Calculated properties

| Compound | Space group | System | Functional | E_vac − EF [eV] |
|---|---|---|---|---|
| CaYAuAg | F-43m | (110) surface, 10.1 Å film | HSE06 | 3.0 |